Simulation summary

MnAsTe₄ in P2/m, no. 10 by r²SCAN+rVV10 → shear modulus 11.0 GPa, Young's modulus 29.7 GPa, Poisson ratio 0.35, density 6.40 g/cm³, hydrostatic bulk modulus 29.6 GPa, universal anisotropy index 2.3
Y₈Si₃Te₃S in R-3m, no. 166 by r²SCAN+rVV10 → shear modulus 42.1 GPa, Young's modulus 104 GPa, Poisson ratio 0.23, density 4.85 g/cm³, hydrostatic bulk modulus 65.1 GPa, universal anisotropy index 0.93
C₁₄H₁₂ClNO in Pc, no. 7 by r²SCAN+rVV10 → shear modulus 6.8 GPa, Young's modulus 17.4 GPa, Poisson ratio 0.27, density 1.47 g/cm³, hydrostatic bulk modulus 12.0 GPa, universal anisotropy index 2.0
UCoGe (uranium cobalt germanide) in Pnma, no. 62 by r2SCAN meta-GGA → shear modulus 52.1 GPa, Young's modulus 134 GPa, Poisson ratio 0.29, density 11.6 g/cm³, hydrostatic bulk modulus 103 GPa, universal anisotropy index 0.24
intermetallic Hf₄PdZn₃ in P4/mmm, no. 123 by r2SCAN meta-GGA → shear modulus 41.5 GPa, Young's modulus 113 GPa, Poisson ratio 0.36, density 11.9 g/cm³, hydrostatic bulk modulus 133 GPa, universal anisotropy index 2.2
C10H14O3S2 in P21 by r²SCAN+rVV10 → shear modulus 5.2 GPa, Young's modulus 13.6 GPa, Poisson ratio 0.32, density 1.51 g/cm³, hydrostatic bulk modulus 12.4 GPa, universal anisotropy index 0.69
Y₇Cu₂Te₂ (yttrium copper telluride) in Imm2, no. 44 by r2SCAN meta-GGA → shear modulus 32.2 GPa, Young's modulus 81.9 GPa, Poisson ratio 0.27, density 5.56 g/cm³, hydrostatic bulk modulus 59.9 GPa, universal anisotropy index 0.15
intermetallic TiCr₂Mn in F-43m, no. 216 by r2SCAN meta-GGA → shear modulus 67.1 GPa, Young's modulus 164 GPa, Poisson ratio 0.22, density 6.46 g/cm³, hydrostatic bulk modulus 97.0 GPa, universal anisotropy index 0.38
BaCuGe₂ (barium copper germanide) in Cmcm, no. 63 by r2SCAN meta-GGA → shear modulus 35.2 GPa, Young's modulus 88.3 GPa, Poisson ratio 0.25, density 6.33 g/cm³, hydrostatic bulk modulus 59.3 GPa, universal anisotropy index 0.52
Rb₅Hg₃F₁₂ (rubidium mercury fluoride) in P-62m, no. 189 by r2SCAN meta-GGA → shear modulus 11.7 GPa, Young's modulus 31.3 GPa, Poisson ratio 0.34, density 5.31 g/cm³, hydrostatic bulk modulus 32.7 GPa, universal anisotropy index 0.19
Sc₄GeBiSe₂ in P2/m, no. 10 by r2SCAN meta-GGA → shear modulus 47.8 GPa, Young's modulus 119 GPa, Poisson ratio 0.24, density 5.76 g/cm³, hydrostatic bulk modulus 76.1 GPa, universal anisotropy index 0.37
Ca₃Al₂Ge₃ (calcium aluminum germanide) in Pnma, no. 62 by r2SCAN meta-GGA → shear modulus 44.2 GPa, Young's modulus 105 GPa, Poisson ratio 0.18, density 3.57 g/cm³, hydrostatic bulk modulus 54.5 GPa, universal anisotropy index 0.16
Ti₃WN₄ (titanium tungsten nitride) in Pm-3m, no. 221 by r2SCAN meta-GGA → shear modulus 172 GPa, Young's modulus 438 GPa, Poisson ratio 0.27, density 8.28 g/cm³, hydrostatic bulk modulus 322 GPa, universal anisotropy index 0.39
intermetallic Sc₄Ni₂PdCu in R-3m, no. 166 by r2SCAN meta-GGA → shear modulus 45.2 GPa, Young's modulus 119 GPa, Poisson ratio 0.32, density 5.87 g/cm³, hydrostatic bulk modulus 112 GPa, universal anisotropy index 0.00
Y2Mg3Cu4 in C2/m by r2SCAN meta-GGA → shear modulus 23.7 GPa, Young's modulus 63.7 GPa, Poisson ratio 0.34, density 4.87 g/cm³, hydrostatic bulk modulus 65.9 GPa, universal anisotropy index 1.6
ScAm₆O₁₂ (scandium americium oxide) in R-3, no. 148 by r2SCAN meta-GGA → shear modulus 63.9 GPa, Young's modulus 169 GPa, Poisson ratio 0.32, density 10.4 g/cm³, hydrostatic bulk modulus 159 GPa, universal anisotropy index 0.07
YPt₅Sb (yttrium platinum antimonide) in P4/mmm, no. 123 by r2SCAN meta-GGA → shear modulus 57.7 GPa, Young's modulus 156 GPa, Poisson ratio 0.35, density 15.5 g/cm³, hydrostatic bulk modulus 180 GPa, universal anisotropy index 0.26
BaSrMnS₃ (barium strontium manganese sulfide) in Pnma, no. 62 by r²SCAN+rVV10 → shear modulus 26.9 GPa, Young's modulus 68.1 GPa, Poisson ratio 0.27, density 4.12 g/cm³, hydrostatic bulk modulus 47.0 GPa, universal anisotropy index 0.76
Ba₂ZnN₂ (barium zinc nitride) in I4/mmm, no. 139 by r2SCAN meta-GGA → shear modulus 24.8 GPa, Young's modulus 65.1 GPa, Poisson ratio 0.31, density 5.43 g/cm³, hydrostatic bulk modulus 56.9 GPa, universal anisotropy index 1.0
intermetallic Ti₅VCo₄ in P4/mmm, no. 123 by r2SCAN meta-GGA → shear modulus 73.2 GPa, Young's modulus 188 GPa, Poisson ratio 0.29, density 6.37 g/cm³, hydrostatic bulk modulus 146 GPa, universal anisotropy index 0.02
CaZn₂GaSi (calcium zinc gallium silicide) in I-4m2, no. 119 by r2SCAN meta-GGA → shear modulus 35.4 GPa, Young's modulus 90.7 GPa, Poisson ratio 0.28, density 4.90 g/cm³, hydrostatic bulk modulus 68.6 GPa, universal anisotropy index 0.19
intermetallic Ca₂Pt₃Ga₄Sn in P-4m2, no. 115 by r2SCAN meta-GGA → shear modulus 23.5 GPa, Young's modulus 65.4 GPa, Poisson ratio 0.39, density 9.00 g/cm³, hydrostatic bulk modulus 96.5 GPa, universal anisotropy index 0.13
Ba₈Sb₅Te in I-4, no. 82 by r²SCAN+rVV10 → shear modulus 17.2 GPa, Young's modulus 43.4 GPa, Poisson ratio 0.26, density 5.35 g/cm³, hydrostatic bulk modulus 30.7 GPa, universal anisotropy index 0.36
Pt2Al in Pmma by r2SCAN meta-GGA → shear modulus 94.6 GPa, Young's modulus 249 GPa, Poisson ratio 0.32, density 15.8 g/cm³, hydrostatic bulk modulus 228 GPa, universal anisotropy index 0.30